Simulation summary

Task: estimate the rVV10 result for hexagonal WMo₃Te₈ (tungsten molybdenum telluride) in #187 (uniaxially strained by +1% along [11̄00]) (remark: doubtful).
Answer: electron effective mass 0.55 electron masses

Q: What does DFT (r2SCAN) give for orthorhombic GaAl₂N₃ (gallium aluminum nitride) in #71 (uniaxially strained by +0.8% along [100])?
A: The electron effective mass is 0.39 electron masses.

Task: estimate the DFT (PBE) result for tetragonal HfZr₃O₈ (hafnium zirconium oxide) in #115 (-0.75% biaxial strain parallel to (001)).
Answer: electron effective mass 0.92 electron masses

Task: estimate the rSCAN result for monoclinic AuCrO₂ (gold chromium oxide) in #12.
Answer: electron effective mass 0.80 electron masses